Simulation summary

At the CCSD(T)//ωB97X-D3(BJ) level, the gas-phase dissociative ionization e⁻ + TeEtCl → TeCl + C2H5⁺ + 2 e⁻ (remark: not checked against measurements) shows an Eth (thermochemical, 0 K) of 10.28 eV.